Computed values

DFT-HSE06 gives PdAgTa [#40] a computed bandgap of 0.00 eV. DFT-PBEsol gives Mg3HfZr5 [Cm] a N(E) within ~0.4 eV of EF of 0.862 states/eV per atom, a VRH shear modulus G of 39.68 GPa, a Hill Young's modulus EH of 100.6 GPa, a maximum phonon frequency at Γ (simulation cell) of 241.9 cm^-1, a ΔE_mix vs. R-3m MgZr2 and R-3m MgHf2 of 0.969 meV atom⁻¹ and a νH of 0.268. DFT-PBEsol gives HfTa3C4 [#47] a volume of 11.2 Å3/atom. MACE-MPA-0 (machine-learned potential) predicts that pseudobrookite-type aluminum titanate (ε_[010] = -1.2%, uniaxial) has an energy difference ΔE with respect to the unstrained lattice of 1.330 meV atom⁻¹ and a uniaxial stress (+ tensile, − compressive) of -3.388 GPa. r2SCAN+D3(BJ) predicts that GaInAg2O4 [#166] ((1+1) SL) has a volume of 13.2 Å3/atom. optB86b-vdW gives NbW [#11] a N(E) within ~0.2 eV of EF of 0.660 states/eV per atom and an average vF of 6.207 10⁵ m/s. DFT-PBEsol predicts that TaW2Nb [F-43m] (remark: without LO-TO splitting) has a maximum zone-center phonon frequency (no LO-TO splitting) of 237 cm^-1. SCAN predicts that Ga3Al2AsSb4 [R3m] has a N(E) within ~0.2 eV of EF of 0.035 states/eV per atom. DFT-r2SCAN predicts that Sn2PAs [#160] has a heat of formation of 0.00 eV atom⁻¹. HISS gives Ir6Zr2HfSc3 [#12] a computed bandgap of 0.00 eV. MACE-MPA-0+D3(BJ) (machine-learned potential) predicts that Bi2OSe2 [C2/m] has a volume of 24.5 Å3/atom. DFT-r2SCAN gives GaB2P2Sb [#156] (pressurized to 10 GPa) a volumetric strain of -7.521 %. LAK predicts that ZrHfGeN [#187] has a volume of 15.9 Å3/atom. DFT-HSE06 predicts that Mg3Sc2O6 [R3m] has a computed minimum vertical band gap of 4.553 eV. DFT (LDA) gives kyawthuite (SbBiO4) (remark: doubtful: it includes the strain energy of another functional's geometry) a heat of formation of -1.71 eV atom⁻¹. PET-OMAD-S (machine-learned potential) gives Mg2RbKAs2 [#99] (remark: without LO-TO splitting) a maximum zone-center phonon frequency (no LO-TO splitting) of 288 cm^-1. PBEsol+DMFT predicts that Mn4ZrMg [#216] has a largest paramagnetic-state d-shell local moment at long times of 0.830 μB, a max. instantaneous d moment of 2.231 μB and a quasiparticle mass enhancement 1/Z of 1.977. SevenNet-l3i5 (machine-learned potential) predicts that GaNi2Mg [#123] (remark: without LO-TO splitting) has a maximum zone-center phonon frequency (no LO-TO splitting) of 330 cm^-1. DFT-HSE06 gives Cu2MgSiSeTe3 [#8] (cell parameters taken from MgCu2SiSTe3) a ⟨dNN⟩ of 2.439 Å and an average Se-site bond length (4 nearest neighbors) of 2.426 Å. In experiments on unstrained PtGe2 (Pnnm), the band gap is 0 eV (metallic, no gap). DFT-PBEsol gives PtGe2 (platinum digermanide) [#58] (ε_[001] = +2.4%, uniaxial) a computed bandgap of 0.00 eV. HSE06+D3(BJ) gives Hf2SiPTe2 [#115] a bulk modulus K of 70 GPa. PBEsol+DMFT gives Sc2NiZn3 [R-3m] a largest paramagnetic-state d-shell local moment at long times of 0.055 μB, a max. instantaneous d moment of 0.971 μB and a quasiparticle mass enhancement 1/Z of 1.067. DFT-HSE06 gives SbSO [I4/mmm] (-2% uniaxial strain along [110]) (remark: without LO-TO splitting) a maximum zone-center phonon frequency (no LO-TO splitting) of 541 cm^-1. DFT-HSE06 predicts that In2PdIrMg4 [#187] has a N(E) within ~0.2 eV of EF of 0.438 states/eV per atom. DFT-HSE06 predicts that SrCaHf2O6 [Imm2] has a volume of 13.3 Å3/atom. DFT-r2SCAN predicts that Be2RbF5 [#5] (shear strain of +1.5% between the [010] and [100] directions) (remark: without LO-TO splitting) has a maximum zone-center phonon frequency (no LO-TO splitting) of 970 cm^-1. HSE06+BSE gives InNaF2Cl2 [#123] a binding energy of the first direct exciton of 0.847 eV, a R(589 nm) of 7.461 % and a refractive index at a wavelength of 589 nm of 1.752. HSE06+D3 gives In3AlS6 [Cm] (at 4 GPa) a maximum first-shell S–neighbour separation r_max of 2.849 Å and a volumetric strain of -9.125 %. PET-OMAD-S+D3(BJ) (machine-learned potential) gives Be2SrP2 [#164] a heat of formation of -0.73 eV atom⁻¹. DFT (LDA) predicts that MnSi2 (manganese disilicide) [#181] (cell parameters taken from VSi2) has a N(E) within ~0.2 eV of EF of 0.493 states/eV per atom, a near-EF spin polarization of 61.26 % and a maximum atom-resolved spin moment of 1.076 μB. DFT-r2SCAN predicts that Ga2AsBi [R3m] (remark: doubtful; metallic, and in good metals electrons carry most of the heat; the lattice part leaves out scattering by electrons, so may be too high) has a direction-averaged lattice contribution to the thermal conductivity at room temperature of 11.55 W/m·K, a phonon thermal conductivity along the c-axis at room temperature of 9.149 W/m·K and an average lattice thermal conductivity of the isotopically pure crystal at room temperature of 11.64 W/m·K. DFT-PBEsol predicts that SnSb2O6 [C2/c] (remark: doubtful: differences from other cells or methods may come from unequal k-meshes, smearings or other settings; without LO-TO splitting) has a maximum zone-center phonon frequency (no LO-TO splitting) of 767 cm^-1.